At the PBEsol+DMFT level, CaMn<sub>2</sub>O<sub>5</sub> (Pmmn) (remark: not the ground state) shows a largest lasting moment of a d shell in the paramagnet of 2.880 μB and a largest instantaneous moment of a d shell of 3.094 μB. According to r2SCAN, Ni2In (Fd-3m) has a density of 9.454 g/cm³, a mean distance to the nearest neighbour of 2.574 Å, a lattice constant a of 6.885 Å and a shortest distance from Ni to another atom of 2.434 Å.